First-principles data

r2SCAN+rVV10 run on Na6MoAs4 in P63mc finished: energy separation ΔE to the next valence band = 0.00 eV
DFT (r2SCAN) run on Ra3HgTa2O9 in P-3m1 finished: energy separation ΔE to the next valence band = 0.00 eV
DFT (r2SCAN) run on Na3Th(PO4)(P2O7) in P-1 finished: energy separation ΔE to the next valence band = 0.00 eV
DFT (r2SCAN) run on SrCaSiO4 in P21/m finished: energy separation ΔE to the next valence band = 0.26 eV